Calculated properties

Calculations on BaAu4Sn12 (Im-3) with r2SCAN yield a g(E_F) of 0.33 per eV per atom.